Calculated properties

crystal & symmetry & functional & result \\
\hline
K$_{2}$ClF$_{6}$ & C2/m & r²SCAN & electron DOS effective mass 29 m_0; effective DOS N$_{c}$ (T = 300 K) 3.8e+21 cm⁻³; energy offset of the next same-spin conduction band 2.41 eV; hole eff. mass 21 m_0; effective hole mass for density of states calculations 15 m_0; valence-band effective DOS at 300 K 1.5e+21 cm⁻³ \\
C12H6Br4O4S & C2/c & r2SCAN+rVV10 & electron DOS effective mass 9.0 m_0; effective DOS N$_{c}$ (T = 300 K) 6.8e+20 cm⁻³; energy separation to the next conduction band 0.00 eV; hole eff. mass 3.6 m_0; effective hole mass for density of states calculations 6.2 m_0; valence-band effective DOS at 300 K 3.9e+20 cm⁻³ \\
Ag$_{3}$TaTe$_{4}$ & P$\bar{4}$3m & r2SCAN+rVV10 & electron DOS effective mass 2.4 m_0; effective DOS N$_{c}$ (T = 300 K) 9.1e+19 cm⁻³; energy separation to the next conduction band 0.36 eV; hole eff. mass 0.58 m_0; effective hole mass for density of states calculations 1.4 m_0; valence-band effective DOS at 300 K 4.2e+19 cm⁻³ \\
CsRb$_{2}$VO$_{4}$ & Pmn2$_{1}$ & r²SCAN & electron DOS effective mass 0.72 m_0; effective DOS N$_{c}$ (T = 300 K) 1.5e+19 cm⁻³; energy separation to the next conduction band 0.31 eV; hole eff. mass 11 m_0; effective hole mass for density of states calculations 12 m_0; valence-band effective DOS at 300 K 1e+21 cm⁻³ \\